Simulation summary

Sn₂SeBr₂ (space group R3̄m, No. 166) by derived from a calculation of effective masses (r2SCAN on HSE06+D3's structure, without spin-orbit coupling) => mean in-plane m_e* (r²SCAN) 0.23 m0
CdS (space group P3m1) by derived from a calculation of effective masses (r2SCAN on HSE06+D3's structure, without spin-orbit coupling) => mean in-plane m_e* (r²SCAN) 0.16 m0
PbSnI₄ (space group P2/m, No. 10) by r2SCAN => mean in-plane m_e* (r²SCAN) 0.27 m0
molybdenum sulfide selenide (space group P6̄m2, No. 187) by derived from a calculation of effective masses (r2SCAN on HSE06+D3's structure, without spin-orbit coupling) => mean in-plane m_e* (r²SCAN) 0.45 m0
TaNbO₄Br₂ (space group Pm, No. 6) by derived from a calculation of effective masses (r2SCAN on HSE06+D3's structure, without spin-orbit coupling) => mean in-plane m_e* (r²SCAN) 0.47 m0
Zn₂SeBr₂ (space group Cmc2₁, No. 36) by derived from a calculation of effective masses (r2SCAN on HSE06+D3's structure, without spin-orbit coupling) => mean in-plane m_e* (r²SCAN) 0.23 m0
In₃AsSe₂S (space group R3m, No. 160) by derived from a calculation of effective masses (r2SCAN on HSE06+D3's structure, without spin-orbit coupling) => mean in-plane m_e* (r²SCAN) 0.11 m0
GaSeI (space group Pmn21) by derived from a calculation of effective masses (r2SCAN on HSE06+D3's structure, without spin-orbit coupling) => mean in-plane m_e* (r²SCAN) 0.24 m0